When MgZrSb₂ in R3̄m is calculated with PBE, the formation enthalpy is -0.41 eV/atom.